First-principles data

| crystal | case | functional | remark | N 1s core-electron binding energy (CEBE) from the adsorbate-free substrate's vacuum level on a scale anchored to one measured line [eV] | ΔBE(N 1s) vs. the substrate peak [eV] |
|---|---|---|---|---|---|
| amorphous Si$_3$N$_4$ slab terminated by NH$_2$ (4.3 nm⁻²) and NH (4.3 nm⁻²) | surface N atom (bonded to H and 2 Si, and to In of the adsorbate; 0.8 Å below the adsorbate-free surface's top heavy atom) beside reacted InMe3 (split into C2H6In (on N) and CH3 (on Si)), surface coverage 0.86 nm⁻² | HSE06 ΔSCF on r2SCAN+rVV10 geometries | its lab check passed, but had no case like this; one small patch, and a learned potential made the glass; the surface is metastable, as it has a lower form; other products may be lower | 402.26 | 1.19 |